{"compound": "clean, distorted cubic TaN(100) surface", "system": "Cl atom (bonded to Ta of the surface) of reacted HCl (split into Cl (on Ta) and H (on Ta)), adsorbate coverage of 0.65 per nm²", "method": "PBEsol ΔSCF on r2SCAN+rVV10 geometries", "remark": "its lab check passed, but had no case like this; the thin slab distorts; the surface is metastable, as it has a lower form; the slab is probably too thin, so it may be 0.4 eV off; other products may be lower", "Cl 2p3/2 core-level binding energy (CLBE, Fermi-level reference, aligned to one measured peak) [eV]": 198.38}
{"compound": "amorphous SiO₂ film surface with an areal OH density of 4.1/nm²", "system": "reaction O-H* + Ru(EtCp)(dmpd) → O-Ru(EtCp)* + Hdmpd (Ru(EtCp)(dmpd) = (2,4-dimethylpentadienyl)(ethylcyclopentadienyl)ruthenium) at a full inhibitor layer of trimethoxy(propyl)silane (bound by Si(nPr)(OMe)3 + H* → SiC5H13O2* + CH4O; 2.8 per nm²), less one molecule per cell,, surface cell area 1.45 nm²", "method": "rev-vdW-DF2//r2SCAN+rVV10", "remark": "not checked against measurements; one patch of a glass that a learned potential made; the slab has a lower form", "ΔE_TS (vs. separated reactants) [eV]": 0.32, "activation barrier from the adsorbed state [eV]": 1.14, "inhibitor-induced shift in transition-state energy (inhibited minus uninhibited surface, each at its best site) [eV]": 0.82, "reaction energy to the adsorbed products, relative to the separated reactants [eV]": 0.21, "net reaction energy with reactants and products at infinite separation [eV]": 1.63}
{"compound": "a-InGaZnO₄ at a low density of 4.75 g/cm³", "system": "O atom (bonded to 1 In and 2 Ga; 3.82 Å from the defect) at interstitial H (charge -1; as H on metal; nearest metals In at 1.7 Å, Zn at 2.8 Å, Ga at 3.6 Å and Ga at 3.8 Å)", "method": "r2SCAN meta-GGA", "remark": "such values missed their lab check; a learned potential made the glass; usually not the lowest form at this charge", "NQCC C_Q for ¹⁷O [MHz]": 3.98, "η (EFG)": 0.34}
{"compound": "V + Re system (two neutral atoms in free space)", "system": "lowest-lying state found, taken as positive with the positive pole at Re", "method": "scalar-relativistic r2SCAN", "dipole moment at a separation of 0.7 Å [D]": -2.08, "dipole moment at a separation of 0.8 Å [D]": -2.49, "dipole moment at a separation of 0.9 Å [D]": -2.61, "dipole moment at a separation of 1 Å [D]": -2.84, "dipole moment at a separation of 1.1 Å [D]": -2.99, "dipole moment at a separation of 1.2 Å [D]": -3.02}
{"compound": "gaseous HfF(NMe2)3", "system": "name: tris(dimethylamido)fluorohafnium", "method": "ωB97X-D3(BJ)", "distance between Hf and F [Å]": 1.956, "distance from central Hf to ligand N [Å]": 2.030, "smallest F–Hf–N bond angle [deg]": 110, "widest F–Hf–N angle [deg]": 111, "θ_N-Hf-N [deg]": 108}
{"compound": "hydrogenated a-SiCN containing 39 atom % H (Si₃₆N₂₂C₂₈H₅₄ supercell)", "system": "reaction Si-N + CH3OH → Si-OCH3 + H-N of one molecule with one Si-N bond, for a single 1.75 Å bond selected for its low transition-state energy, attacked Si coordinated by 1 H and 3 N, leaving N by 3 Si at 113° and 122° to that bond", "method": "PBE0-D3(BJ) on r2SCAN+rVV10 geometries", "remark": "the glass is a bond-switching model; the highest of 2 saddles", "computed zone-center band gap of the transition-state supercell [eV]": 5.55}
{"compound": "ScGe", "space_group": "Cmcm", "system": "single-crystalline, (100) top surface, I ∥ [001], specularity parameter p = 0 at all surfaces", "method": "r2SCAN + a Boltzmann size-effect model", "remark": "not checked against measurements; its bulk resistivity comes from a calculation that missed its lab check", "ρ(295 K) of a square wire, w = h = 5 nm [μΩ cm]": 20.4, "ρ(295 K) of a square wire, w = h = 10 nm [μΩ cm]": 15.7, "ρ(295 K) of a square wire, w = h = 20 nm [μΩ cm]": 13.2}
{"compound": "Ru self-diffusion along the Σ13 (31-40)[0001] symmetric tilt grain boundary in hcp Ru", "method": "DFT (PBEsol)", "remark": "the same calculation in r2SCAN missed its lab check", "[0001] diffusion activation energy, migration plus any defect formation [eV]": 2.68, "[57̄20] diffusion activation energy, migration plus any defect formation [eV]": 2.84}
{"compound": "hydroxylated monoclinic HfO₂(1̄11) (2.3 terminal OH and 2.3 bridging OH per nm²) with adsorbed GeCl₄", "system": "coverage 0.76 per nm², reacted: split into GeCl3 (on Hf and O) and Cl (on Hf), 1 Ge-Cl bond opened", "method": "ωB97M-V//r2SCAN+rVV10", "remark": "not checked against measurements; other products may be lower", "adsorption energy of the reacted state relative to the gas-phase molecule (negative if exothermic) [eV]": -1.94}
{"compound": "α-Al₂O₃", "system": "point defect Mn_Al, charge state -1, 5 unpaired electrons, free-carrier scattering neglected, defect concentration 1 × 10²⁰ cm⁻³, directionally averaged", "method": "HSE06 (partly with r2SCAN force constants) + T-matrix and Boltzmann transport", "remark": "the same calculation in r2SCAN missed its lab check on dopants that give free carriers; leaves out scattering by the defect's spin or reorientation", "lattice thermal conductivity at room temperature with defect scattering from the mass difference only [W/m-K]": 34.7}
{"compound": "3C-SiC (F-43m) at a substitutional Al doping level of 4.5×10²⁰/cm³ (0.926% of C sites)", "system": "neutral dopants on a regular lattice, r2SCAN cell of the dopant-free crystal", "method": "r2SCAN meta-GGA", "remark": "not checked against measurements", "average linear lattice strain if the cell were allowed to relax [%]": 0.276, "linear lattice strain per unit dopant concentration [Å³]": 6.15, "computed shift in band-gap energy when only the dopants' lattice strain is included [eV]": 0.005}
{"compound": "amorphous multicomponent oxide with In, Ga and Zn cations in a mole ratio of 1:4:1", "system": "O atom (neighbours Ga at 1.85 Å (which has 5 O), Ga at 1.93 Å (6 O), In at 2.31 Å (5 O); 2.59 Å from the defect) at interstitial H (charge -1; as H on metal; nearest metals In at 1.9 Å, In at 2.0 Å, Zn at 2.8 Å, In at 2.9 Å and Ga at 3.2 Å)", "method": "r2SCAN meta-GGA", "remark": "not checked against measurements; a learned potential made the glass; usually not the lowest form at this charge; without the cell's charged background, about 0.2 eV higher per unit of positive charge; with the core hole its sign may differ", "O 1s BE shift (initial state only) vs. mean O BE of the defect-free film [eV]": -0.87, "initial-state ΔBE(O 1s) vs. the same atom without the defect [eV]": -1.10}
{"compound": "aqueous reaction Si(NH2)3(N(CH3)2) + H3PO4 → CH3(NHCH3) + Si(NH2)3(OP(O)(OH)2)", "system": "in pure water, 1 M undissociated molecules, continuum solvation only", "method": "DLPNO-CCSD(T)/CBS//B3LYP-D4 plus ωB97M-V/SMD solvation", "remark": "checked against only a few measurements", "Gibbs free energy of reaction at 25 °C [kJ mol⁻¹]": -102.0}
{"compound": "reactant complex (RC) of the protolysis SnCl₄(g) + CH₃OH(g) → Sn(CH₃O)Cl₃(g) + HCl(g)", "system": "2S+1 = 1", "method": "r2SCAN-D4//ωB97X-D3(BJ)", "remark": "not checked against measurements", "298 K enthalpy referenced to the isolated reactants [kJ mol⁻¹]": -40.8}
{"compound": "monoclinic ZrO₂", "space_group": "P2₁/c", "system": "point defect In_Zr, -1 charge state, 1 × 10²⁰ defects per cm³, excluding phonon scattering by free carriers", "method": "PBEsol (partly with r2SCAN force constants) + T-matrix and Boltzmann transport", "remark": "the same calculation in r2SCAN missed its lab check on dopants that give free carriers; the defect's scattering is probably a little low; the host's anharmonic force constants fit less well than usual", "⟨τ_ph-def⁻¹⟩ at 1.5 THz [ns⁻¹]": 0.90, "⟨τ_ph-def⁻¹⟩ at 2 THz [ns⁻¹]": 3.0, "⟨τ_ph-def⁻¹⟩ at 3 THz [ns⁻¹]": 25, "⟨τ_ph-def⁻¹⟩ at 4 THz [ns⁻¹]": 47, "⟨τ_ph-def⁻¹⟩ at 6 THz [ns⁻¹]": 41, "⟨τ_ph-def⁻¹⟩ at 8 THz [ns⁻¹]": 59}
{"compound": "an isolated pair of neutral Rh and Cd atoms", "system": "lowest electronic state found, classical scattering by the repulsive part of the potential, by centre-of-mass energy", "method": "scalar-relativistic ωB97M-V", "remark": "not checked against measurements", "elastic momentum-transfer cross section Q_m at 100 eV [Å²]": 5.17, "elastic momentum-transfer cross section Q_m at 300 eV [Å²]": 3.30, "elastic momentum-transfer cross section Q_m at 1000 eV [Å²]": 1.86, "elastic momentum-transfer cross section Q_m at 3000 eV [Å²]": 1.03}